Compound	Space group	Case	Functional	Remark	Result	observed
high-temperature hexagonal caesium copper trichloride	P6₃/mmc, No. 194	on the lattice of CsCuBr3	DFT-PBEsol	-	mean distance to the nearest neighbour 2.684 Å; mean distance from the Cl site to its 2 nearest neighbours 2.439 Å	-
rhombohedral diindium trioxide	-	-	DFT-PBE	-	lattice constant a 5.581 Å; lattice constant c 14.77 Å; density 6.945 g/cm³; mean distance to the nearest neighbour 2.158 Å	a = 5.487, c = 14.51 Å (α, corundum), density = 7.3115 g/cm³ (α, corundum)
Ru-Co-Al compound RuCoAl₂	I4₁/amd, No. 141	-	DFT-PBEsol	-	density 7.220 g/cm³; mean distance to the nearest neighbour 2.486 Å; lattice constant a 5.825 Å; lattice constant c 11.60 Å	-
LiNi2O2F	P4/nmm	-	PBE+U	-	energy of formation -1.86 eV/atom	-
HfGeSi₂O₈	C2/m, No. 12	-	DFT-PBE	-	volume 9.6 Å³/atom	-
Sn2PbSi5	Cmm2	-1% biaxial strain in the (001) plane	DFT-r2SCAN	-	longest distance from Pb to its first shell of neighbours 2.764 Å; strain normal to the (001) plane 0.802 %	-
scheelite strontium tungsten oxide	-	-	PBE0@PBE	-	calculated band gap 6.96 eV	-
Bi₅SbTe₆	P3m1, No. 156	+0.75% biaxial strain in the (0001) plane	GFN1-xTB (tight binding)	-	volume 30.4 Å³/atom	-
NaBaNbBiO6	F-43m	-	revPBE	doubtful: it includes the strain energy of another functional's geometry	energy of formation -1.96 eV/atom	-
hafnium zirconium titanium oxide HfZr₂TiO₈	Pmm2, No. 25	at 10 GPa	DFT (LDA)	-	volume 9.9 Å³/atom	-
yttrium scandium nitride Y₃Sc₄N₇	Cm, No. 8	-	DFT-r2SCAN	-	hole mass (harmonic mean over directions) 0.369 m_e; energy relative to the C2/m order with 48% unlike pairs 2.963 meV/atom	-
Ti2NbVO8	Cmm2	-	DFT-PBEsol	-	longest distance from Nb to its first shell of neighbours 1.996 Å	-